{"compound": "zinc-blende GeSi", "system": "Pt_Ge center, ordered structure, neutral charge state", "method": "r²SCAN", "remark": "rough, as its electronic state depends on the k-points", "Pt off-site displacement Δr [Å]": 0.15}
{"compound": "C (carbon)", "space_group": "Fd-3m", "system": "Pt_C center, charge state +1, 1 unpaired electron", "method": "r²SCAN", "remark": "rough, as its electronic state depends on the k-points", "Pt off-site displacement Δr [Å]": 0.10}
{"compound": "corundum (alumina)", "system": "Pt_Al center, charge state +1", "method": "r²SCAN", "Pt off-site displacement Δr [Å]": 0.07}